compound  symmetry  case  theory  remark  calculated electronic band gap [eV]
P2Se5  P21/c  on the r2SCAN+rVV10 structure  B3LYP  it relaxed far from the starting structure  2.38
CsLiSO$_4$ (lithium caesium sulphate)  Pnma  -  r2SCANh  -  7.00